DFT results

According to r2SCAN meta-GGA, an In atom (neighbours O at 2.03, 2.09, 2.12 and 2.39 Å; H at 1.80 Å; nearest metal Zn at 3.25 Å; 1.8 Å from the defect) at an O vacancy holding two H (charge 0; as two H on metals; the missing O was bonded to 2 In, 1 Ga and 1 Zn; nearest metals Zn at 2.1 Å, Ga at 2.1 Å, In at 2.2 Å, In at 2.3 Å and In at 3.4 Å) in amorphous oxide with a metal composition of In:Ga:Zn = 5:1:3 (remark: not checked against measurements; a learned potential made the glass; with the core hole its sign may differ) has an initial-state In 1s core-level shift (CLS) from the mean In binding energy in the defect-free film of -0.25 eV and a ΔEB(In 1s, initial state) with respect to the same site in the defect-free cell of 0.00 eV.

At the r2SCAN meta-GGA level, an In atom (bonded to 6 O; 2.76 Å from the defect) at interstitial H (charge +1; as a hydroxyl; nearest metals Ga at 2.2 Å, Zn at 2.4 Å, Ga at 2.7 Å, In at 2.8 Å and In at 2.9 Å) in amorphous oxide with a metal composition of In:Ga:Zn = 1:4:1 (remark: not checked against measurements; a learned potential made the glass; without the cell's charged background, about 0.2 eV higher per unit of positive charge; with the core hole its sign may differ) shows an initial-state In 1s core-level shift (CLS) from the mean In binding energy in the defect-free film of -0.40 eV and a ΔEB(In 1s, initial state) with respect to the same site in the defect-free cell of 0.14 eV.

According to r2SCAN meta-GGA, an In atom (bonded to 6 O; 3.41 Å from the defect) at an O vacancy (charge +2; the missing O was bonded to 3 In; nearest metals In at 2.1 Å, In at 2.2 Å, In at 2.5 Å, In at 3.4 Å and In at 3.8 Å) in amorphous In2O3 (remark: not checked against measurements; a learned potential made the glass; without the cell's charged background, about 0.2 eV higher per unit of positive charge; with the core hole its sign may differ) has an initial-state In 1s core-level shift (CLS) from the mean In binding energy in the defect-free film of -0.34 eV and a ΔEB(In 1s, initial state) with respect to the same site in the defect-free cell of -0.03 eV.

According to r2SCAN meta-GGA, an In atom (bonded to 5 O; 3.97 Å from the defect) at interstitial H (charge -1; as H on metal; nearest metals Zn at 1.7 Å, Zn at 1.8 Å, Zn at 2.8 Å, Zn at 3.1 Å and In at 3.5 Å) in amorphous InZnO_x (In/Zn = 1/1) (remark: not checked against measurements; a learned potential made the glass; usually not the lowest form at this charge; without the cell's charged background, about 0.2 eV higher per unit of positive charge; with the core hole its sign may differ) has an initial-state In 1s core-level shift (CLS) from the mean In binding energy in the defect-free film of -0.06 eV and a ΔEB(In 1s, initial state) with respect to the same site in the defect-free cell of 0.07 eV.

According to r2SCAN meta-GGA, an In atom (bonded to 6 O; 2.53 Å from the defect) at interstitial H (charge -1; as a hydroxyl; nearest metals In at 2.2 Å, In at 2.5 Å, Zn at 2.5 Å, In at 2.9 Å and Zn at 3.2 Å) in amorphous In-Zn oxide (In:Zn = 2:1) (remark: not checked against measurements; a learned potential made the glass; it may ionize in a larger cell; metals trap two of the electrons, and in HSE06 such forms are almost never as stable as charge +1; without the cell's charged background, about 0.2 eV higher per unit of positive charge; with the core hole its sign may differ) has an initial-state In 1s core-level shift (CLS) from the mean In binding energy in the defect-free film of 0.21 eV and a ΔEB(In 1s, initial state) with respect to the same site in the defect-free cell of 0.06 eV.

At the r2SCAN meta-GGA level, an In atom (bonded to 6 O; 3.41 Å from the defect) at interstitial H (charge +1; as a hydroxyl; nearest metals Zn at 2.2 Å, Zn at 2.5 Å, In at 2.6 Å, In at 2.6 Å and In at 2.8 Å) in amorphous InZnO_x (In/Zn = 1/2) (remark: not checked against measurements; a learned potential made the glass; without the cell's charged background, about 0.2 eV higher per unit of positive charge; with the core hole its sign may differ) shows an initial-state In 1s core-level shift (CLS) from the mean In binding energy in the defect-free film of -0.20 eV and a ΔEB(In 1s, initial state) with respect to the same site in the defect-free cell of 0.11 eV.